First-principles data

Q: What does r²SCAN give for aluminum incorporated on the gallium sublattice (AlGa) (6-fold site) in Ga9Cu2Y3 (space group C2/m, monoclinic) (1/18 substitution) (remark: doubtful: the cells may differ in a second way, such as a distortion that only some of them made, so their differences needn't come from the stated change)?
A: The substitution energy E_sub is -0.06 eV.

Q: What does r²SCAN give for scandium incorporated on the titanium sublattice (ScTi) in dizinc titanate (Zn2TiO4) (space group P4322, tetragonal) (1/4 substitution)?
A: The substitution energy E_sub is 1.48 eV.

Q: What does r2SCAN+D3(BJ)-ATM give for aluminum incorporated on the gallium sublattice (AlGa) (site 3 of 7) in Ga7InTe3Se5 (space group P3m1, trigonal) (1/21 substitution) (remark: doubtful: it includes the strain energy of another functional's geometry)?
A: The substitution energy E_sub is -0.06 eV.

Q: What does SCAN give for platinum incorporated on the rhodium sublattice (PtRh) in Rh2CdO4 (space group I41/amd, tetragonal) (1/8 substitution) (remark: doubtful: it includes the strain energy of another functional's geometry)?
A: The substitution energy E_sub is 2.19 eV.

Q: What does r²SCAN give for carbon incorporated on the selenium sublattice (CSe) (site 1 of 2) in CuPd3Se6 (space group R3, rhombohedral) (1/24 substitution)?
A: The substitution energy E_sub is 4.08 eV.

Task: estimate the PET-OMat-S (machine-learned potential) result for Si substituting for P (site 2 of 2) in Al7P4As3 (space group R3) (1 in 12).
Answer: substitution energy E_sub 2.19 eV

Task: estimate the SevenNet-l3i5+D3(BJ) (machine-learned potential) result for bismuth incorporated on the silicon sublattice (BiSi) in wadsleyite-type zinc orthosilicate (1/4 substitution).
Answer: substitution energy E_sub 5.98 eV

Task: estimate the r²SCAN result for aluminum incorporated on the silicon sublattice (AlSi) in Ga3Ba2Si (space group Fmmm, orthorhombic) (1/4 substitution).
Answer: substitution energy E_sub 0.50 eV

Task: estimate the rVV10 result for iodine incorporated on the sulfur sublattice (IS) (next to 3 W) in MoWS2Te2 (space group P21/m, monoclinic) (1/8 substitution).
Answer: substitution energy E_sub 0.71 eV

Q: What does PET-MAD-S 1.6 (machine-learned potential) give for Sc substituting for Y in YRuSn3 (space group I4mm) (1 in 5)?
A: The substitution energy E_sub is 1.19 eV.

Q: What does r²SCAN give for nitrogen incorporated on the sulfur sublattice (NS) in Li4SSe (space group P4/mmm, tetragonal) (1/4 substitution)?
A: The substitution energy E_sub is 4.91 eV.

Task: estimate the r2SCAN+D3(BJ) result for zinc incorporated on the indium sublattice (ZnIn) in InKO2 (space group R-3m, rhombohedral) (1/7 substitution).
Answer: substitution energy E_sub 2.95 eV